Calculated properties

When an O atom (of a hydroxyl; neighbours In at 2.18 Å (which has 6 O), Ga at 2.24 Å (6 O), In at 2.25 Å (6 O); H at 0.979 Å; 0.98 Å from the defect) at interstitial H (charge +1; as a hydroxyl; nearest metals Ga at 2.6 Å, In at 2.7 Å, In at 2.8 Å, In at 2.8 Å and Ga at 3.1 Å) in amorphous In-Ga oxide (In:Ga = 2:1) (1 eV broadening, energy scale calibrated to ZnO's measured peak) is calculated with LAK with a full core hole on r²SCAN geometries (remark: such values missed their lab check; a learned potential made the glass), the O K-edge absorption onset at a cross section of 0.25 Mb is 533.66 eV, the centre of gravity of the oxygen K-edge X-ray absorption spectrum over 528–548 eV is 539.27 eV and the X-ray energy at which the O K-edge absorption has its only peak is 536.6 eV. We ran r²SCAN ΔSCF on r²SCAN+rVV10 geometries on a Si atom (bonded to 3 C and N) of intact adsorbed SiMe3(NMe2) on bare β-Si3N4(10-10) (coverage 0.76 per nm²) (remark: not checked against measurements; a bond of the surface opens) and found that its Si 2p3/2 binding energy shift with respect to Si bound to one N and 3 C in gaseous (dimethylamino)trimethylsilane is 1.34 eV, its initial-state effect on the silicon 2p3/2 binding-energy shift with respect to Si bound to N and 3 C in gas-phase DMATMS is 2.30 eV and its CLS_FS of Si 2p3/2 with respect to Si bonded to N and 3 C in gaseous SiMe3(NMe2) is -0.96 eV. When an O atom (neighbours Zn at 1.91 Å (which has 5 O), Zn at 1.92 Å (4 O), In at 2.24 Å (4 O); 3.1 Å from the defect) at an O vacancy (charge 0; the missing O was bonded to 3 In; nearest metals In at 1.3 Å, In at 1.7 Å, In at 3.4 Å, Zn at 3.5 Å and In at 3.5 Å) in amorphous In-Zn oxide (In:Zn = 2:1) is calculated with LAK with a full core hole on r²SCAN geometries (remark: such values missed their lab check; a learned potential made the glass; the structure isn't a minimum in HSE06; it may ionize in a larger cell; includes a lasting rearrangement of the glass), the O K-edge XANES onset shift (same atom, with defect minus without) is -0.40 eV and the O K-edge XAS centroid shift vs. the same atom in the defect-free structure is 0.00 eV. When an O atom (bonded to 1 In and 3 Zn; 3.90 Å from the defect) at an O vacancy holding one H (charge +1; as H on metal; the missing O was bonded to 1 In and 2 Zn; nearest metals Zn at 1.8 Å, In at 2.0 Å, Zn at 2.6 Å, Zn at 3.4 Å and Zn at 3.4 Å) in a-InGaZnO (In:Ga:Zn = 2:1:3) is calculated with LAK on r²SCAN geometries (remark: such values missed their lab check; a learned potential made the glass), the ¹⁷O quadrupolar coupling constant C_Q is -2.77 MHz. When Si on Al's site near the interface of Al2O3 on Si(001) (depth 1.6 Å in a-Al<sub>2</sub>O<sub>3</sub> from interface 2, the lower face of Si(001), with 4 O nearest neighbours) is calculated with HSE (remark: one site in one model; one charge is only metastable; the glass itself may hold the carrier; this method missed its lab check; includes rebonding), the mass-weighted structural difference between the equilibrium geometries in charge states +1 and -1 is 10.9 amu^½ Å. We ran HSE06 on r²SCAN geometries on an O atom (bonded to 2 Ga and 1 Zn; 2.91 Å from the defect) at an O vacancy holding two H (charge 0; as two H on metals; the missing O was bonded to 1 Ga and 2 Zn; nearest metals Ga at 1.8 Å, Zn at 2.0 Å, Zn at 2.1 Å, Zn at 2.8 Å and Zn at 3.7 Å) in amorphous Ga-Zn oxide (Ga:Zn = 1:1) (remark: such values missed their lab check; a learned potential made the glass) and found that its ¹⁷O quadrupolar coupling constant C_Q is 4.95 MHz. When V_P + H near the Al<sub>2</sub>O<sub>3</sub>/InP(001) interface with In termination (2.0 Å below interface 1 on the InP side, top Al<sub>2</sub>O<sub>3</sub>/cation-terminated InP(001) interface) is calculated with r²SCAN (remark: one site in one model; includes a wider rearrangement of the stack; not checked against measurements), the energy change upon passivation, with atoms supplied by or released as H<sub>2</sub> molecules and the Fermi energy at the center of the InP bandgap (negative when exothermic) is 0.15 eV. We ran r²SCAN+rVV10 on a C atom (bonded to H and C, and to O of the surface) of intact adsorbed C2H2 on monoclinic HfO<sub>2</sub>(-111) hydroxylated to 2.3 bridged and 2.3 terminal OH groups/nm² (adsorbate coverage of 0.76 per nm²) (remark: a bond of the surface opens) and found that its C-H bond distance is 1.09 Å, its d(C–C) is 1.33 Å, its length of the C-O bond to the substrate is 1.41 Å and its height above the topmost non-hydrogen atom of the adsorbate-free surface is 0.4 Å. When Ru(acac) adsorbed on Al-terminated RuAl(100) precovered with 7.4 Al per nm² (1.61 nm² cell, acac: acetylacetonate) is calculated with rev-vdW-DF2 (remark: the surface itself rearranges), the Bader charge on the adsorbate (net) is -4.82 e, the ΔWF on adsorption is -0.22 eV and the maximum harmonic vibrational wavenumber of the adsorbate is 3053 1/cm. We ran r²SCAN+rVV10 on the reaction W-O + HF → W-F + H-O of one molecule with one W-O bond in WO<sub>3</sub> with an amorphous structure (for one 1.76 Å W–O bond selected for low product energy, attacked W coordinated by 5 O, leaving O by 2 W, W–O–W angle 126°) (remark: a learned potential made the glass; its cells are open ones, with large voids; the molecule falls apart with no barrier) and found that its ZPE(products) − ZPE(free reactant molecule) − ZPE(empty glass) is 0.11 eV. When an In atom (bonded to 5 O and 1 H; to 5 O without the defect; 2.00 Å from the defect) at an O vacancy holding two H (charge +2; as one H on metal and a hydroxyl; the missing O was bonded to 2 In and 1 Zn; nearest metals Zn at 1.9 Å, In at 2.0 Å, In at 2.0 Å, In at 3.2 Å and Zn at 3.9 Å) in amorphous indium zinc oxide with an atomic In:Zn ratio of 1:2 is calculated with r²SCAN (remark: such values missed their lab check, which had only other elements; a learned potential made the glass), the ¹¹⁵In nuclear quadrupole coupling constant (C_Q) is 156 MHz and the quadrupole asymmetry parameter η is 0.33. We ran r²SCAN+rVV10 on the band of the bend of OH bonded to B (mixed with the Si-O stretch of O bonded to B and Si; B-O stretch of O bonded to B and Si; the higher in wavenumber of 2 such; one mode per cell) at the reacting site before the step B-O-H* + HfCl4 → B-O-HfCl3* + HCl (earlier: BCl3 binds at O-H and loses Cl as HCl, then H2O replaces the grafted group's Cl with OH, releasing HCl (twice)) on OH-terminated α-cristobalite SiO<sub>2</sub>(101) with 4.9 single Si-OH groups per nm² (supercell cross-section 1.6 nm²) and found that its relative contribution of the named vibration to the band is 40 %. When an O atom (bonded to 1 In and 3 Zn at 1.89 to 2.21 Å) in amorphous indium zinc oxide with an atomic In:Zn ratio of 1:1 (quenched structure 5, no defects) is calculated with r²SCAN (remark: such values missed their lab check; a learned potential made the glass), the ¹⁷O quadrupolar coupling constant C_Q is 2.39 MHz and the quadrupole asymmetry parameter η is 0.33. When AB-type thermal ALD of Ir on the Ir(111) surface (A = Ir(hfac)(CO)<sub>2</sub>, B = Zn(C<sub>2</sub>H<sub>5</sub>)<sub>2</sub>) (doses: 10 Pa for 2 s then 100 Pa for 10 s, with 5 s purges, hfac: hexafluoroacetylacetonate) is calculated with a mean-field microkinetic model on r²SCAN+rVV10//rev-vdW-DF2 (worse than guessing on published processes) (remark: this model missed its lab check; the model has no sink for the precursor's carbon, so any that stays limits growth; the cycles deposit an excess of the co-reactant's metal, off the film's composition, with solid C favoured; the co-reactant alone keeps depositing its own metal; the outcome rests on a by-product's vapour pressure, which is very unsure), the net growth per cycle (GPC) of Ir at 400 °C is 0.79 atoms/nm². When an O atom (bonded to 3 In at 2.06 to 2.24 Å) in a-InGaZnO (In:Ga:Zn = 10:1:1) (quenched structure 6, no defects) is calculated with r²SCAN (remark: such values missed their lab check; a learned potential made the glass), the ¹⁷O quadrupolar coupling constant C_Q is -3.73 MHz and the quadrupole asymmetry parameter η is 0.79. When CH<sub>2</sub>C(O)CHC(O)O on the (111) surface of platinum is calculated with RPBE//rev-vdW-DF2 (remark: the same calculation in rev-vdW-DF2 missed its lab check), the formation energy w.r.t. CH<sub>4</sub>(g) + H<sub>2</sub>O(g) + H<sub>2</sub>(g) is 7.85 eV. When randomly placed Ti atoms on Ru sites in Ru (P63/mmc) (12.0 per 100 lattice sites) is calculated with GGA-PBEsol, the typical Ti–Ti nearest-neighbor distance is 2.80 Å, the typical separation of Ti from its nearest Ru neighbour is 2.59 Å and the typical Ru–Ru nearest-neighbor distance is 2.61 Å. We ran BEEF-vdW on rescaled rev-vdW-DF2 geometries on one Zr atom filling a monovacancy 3.6 Å beneath the Cu(100) surface (remark: the same calculation in rev-vdW-DF2 missed its lab check on pure metals) and found that its substitution energy E<sub>sub</sub> (Zr on the Cu site, elemental solid reference states) is 0.40 eV and its energy of segregation from the corresponding site 5.4 Å deep to this site (negative if favorable) is 0.08 eV. When the splitting of adsorbed CO into adsorbed carbon and oxygen atoms on the molybdenum (110) surface already carrying 10.7 fluorine atoms per square nanometer (cell cross-section 1.12 nm^2) is calculated with rev-vdW-DF2 (remark: this method missed its lab check on clean surfaces' barriers; the layer has a lower arrangement that the search missed; any barrier to entering the layer is left out), the E<sub>TS</sub> relative to the gas-phase reactant is -0.46 eV. We ran r²SCAN on V_Si near the interface of HfO<sub>2</sub>/SiO<sub>2</sub> on Si(001) (SiO<sub>2</sub> on the upper Si(001) face, interface 1, 3.0 Å into the Si, site with 4 Si bonds, E<sub>F</sub> = E<sub>VBM</sub>(Si), μ from Si) (remark: one site in one model; a nearby site is lower; a lower state of another sort isn't counted; not converged with the cell's size; not checked against measurements) and found that its formation energy, charge state +1 is 4.04 eV. When the splitting of the silicon model compound Si(SiH<sub>3</sub>)(OH)<sub>2</sub>-SiH<sub>3</sub> at the Si-Si bond by the OH⁻ anion in water (with 2 extra explicit water molecules and 1 M etchant, via an associative route) is calculated with r²SCAN-D4/SMD//B3LYP-D4 (remark: this method missed its lab check), the relative free energy of the product complex (PC) at 25 °C, with the sum of the isolated reactants set to zero is -130.6 kJ mol⁻¹. We ran G0W0@ωB97X-D3(BJ)//ωB97X-D3(BJ) on gaseous In(OH)2 (name: dihydroxoindium) (remark: not checked against measurements) and found that its IE of occupied level 1, numbered from the top with degenerate levels merged is 8.6 eV, its IE of occupied level 2, numbered from the top with degenerate levels merged is 11.0 eV, its IE of occupied level 3, numbered from the top with degenerate levels merged is 11.4 eV, its IE of occupied level 4, numbered from the top with degenerate levels merged is 12.1 eV, its IE of occupied level 5, numbered from the top with degenerate levels merged is 12.2 eV and its IE of occupied level 6, numbered from the top with degenerate levels merged is 13.0 eV. When a Ga atom (bonded to 4 O; 2.80 Å from the defect) at an O vacancy holding one H (charge -1; as H on metal; the missing O was bonded to 1 In, 2 Ga and 1 Zn; nearest metals Ga at 1.5 Å, Zn at 1.7 Å, In at 2.4 Å, Ga at 2.5 Å and Ga at 2.9 Å) in glassy InGaZnO<sub>4</sub> is calculated with r²SCAN (remark: not checked against measurements; a learned potential made the glass; it may ionize in a larger cell; metals trap two of the electrons, and in HSE06 such forms are almost never as stable as charge +1; without the cell's charged background, about 0.2 eV higher per unit of positive charge; with the core hole its sign may differ), the Ga 1s binding energy shift without final-state effects, relative to the Ga average in the defect-free film is 0.03 eV and the initial-state ΔBE(Ga 1s) vs. the same atom without the defect is 0.08 eV. When individual V atom on a free-standing 1H-MoSe<sub>2</sub> membrane with a hole of one Mo atom and the six Se atoms bonded to it is calculated with HSE06+rVV10 on r²SCAN+rVV10 geometries (remark: not checked against measurements; the top is a crossing of two electronic states; the empty opening is metastable; leaving the opening costs more), the penetration barrier through the sheet from the most stable site is 1.13 eV.